Computed values

According to DFT (r2SCAN), Sb substituting for Si at the Σ9 (221)[1-10] symmetric tilt grain boundary in fluorite CoSi2 (X_Si substitutional at the GB, distance to GB plane 0.2 Å, one X atom per 1.27 nm²) (remark: not checked against measurements) has an impurity segregation energy with respect to a substitutional lattice site in bulk CoSi$_2$ (negative if bound) of -0.23 eV.